First-principles data

optB88-vdW run on IrSi2 [Fm-3m], -2.4% uniaxial strain along [001] finished: density of states within about 0.2 eV of the Fermi level = 0.371 states/eV per atom, mean Fermi velocity = 7.440 10⁵ m/s, energy relative to the unstrained cell = 0.798 meV/atom, uniaxial stress, positive in tension = -0.877 GPa
GW (G₀W₀@PBE) run on AlYO3 [P3m1], +1% biaxial strain in the (0001) plane finished: calculated band gap = 4.39 eV
rigid-ion Morse (force field) run on BST50 [P4/mmm], +6.75% shear strain between [110] and [001] finished: energy relative to the unstrained cell = 22.54 meV/atom, shear stress = 8.632 GPa
DFT-PBEsol run on cubic BAs [F-43m] finished: static dielectric constant = 10.0